## NiAgCs2O4 (space group Amm2)
r2SCAN+U results
calculated direct band gap: 1.38 eV
calculated band gap with SOC: 1.34 eV

## B2O3 (space group Aea2)
HSE06 results
calculated direct band gap: 10.47 eV
theoretical density: 3.17 g/cm3
energy above the lowest-energy combination of other phases: 35 meV per atom
experimental value: B2O3 (amorphous): density = 1812 kg/m³ (298 K)